{"compound": "GdVO3", "space_group": "Pnma", "method": "r²SCAN+U", "other spins edge below the valence band top [eV]": 2.44, "other spins edge above the conduction band bottom [eV]": 0.97}
{"compound": "tetragonal calcium protactinium molybdenum oxide CaPaMo2O8", "space_group": "No. 82", "method": "r²SCAN+U", "other spins edge below the valence band top [eV]": 2.05, "other spins edge above the conduction band bottom [eV]": 0.46}
{"compound": "rhombohedral yttrium uranium chloride YUCl6", "space_group": "No. 148", "method": "r²SCAN+U", "other spins edge below the valence band top [eV]": 2.96, "other spins edge above the conduction band bottom [eV]": 0.21}
{"compound": "Bi17W3O33", "space_group": "P1", "method": "r²SCAN+U", "other spins edge below the valence band top [eV]": 0.24, "other spins edge above the conduction band bottom [eV]": 0.01}
{"compound": "NiRhF6", "space_group": "R-3", "method": "r²SCAN+U", "other spins edge below the valence band top [eV]": 0.16, "other spins edge above the conduction band bottom [eV]": 2.01}
{"compound": "trigonal rubidium sodium neptunium fluoride RbNaNpF6", "space_group": "No. 163", "method": "r²SCAN+U", "other spins edge below the valence band top [eV]": 2.71, "other spins edge above the conduction band bottom [eV]": 0.25}
{"compound": "NiFe2(PO4)2", "space_group": "P21/c", "method": "r²SCAN+U", "other spins edge below the valence band top [eV]": 0.02, "other spins edge above the conduction band bottom [eV]": 0.56}
{"compound": "EuSc3(BO3)4", "space_group": "C2/c", "method": "r2SCAN meta-GGA", "other spins edge below the valence band top [eV]": 0.05, "other spins edge above the conduction band bottom [eV]": 4.00}